Computed values

compound, symmetry, case, method, result
intermetallic La3Ag4Sn4, C2/m, -, r2SCAN, DOS near EF (about ±0.4 eV) 0.258 states/eV per atom
(101)-oriented intermetallic RbFe2Bi2 surface, I4/mmm, 7.0 Å film, PBE, net magnetization 1.02 μB per atom